Calculated properties

* amorphous InGaZnO4 of low density (4.75 g/cm³), O atom (bonded to 1 In and 2 Ga; 3.24 Å from the defect) at an O vacancy (charge 0; the missing O was bonded to 1 In and 1 Ga; nearest metals In at 1.6 Å, Ga at 1.6 Å, In at 3.2 Å, Zn at 3.6 Å and Ga at 3.8 Å): DFT-r2SCAN (remark: not checked against measurements; a learned potential made the glass; with the core hole its sign may differ) initial-state O 1s core-level binding energy shift relative to the O average in the defect-free film -0.01 eV, O 1s binding energy shift in the initial-state approximation, relative to the same atom without the defect -0.07 eV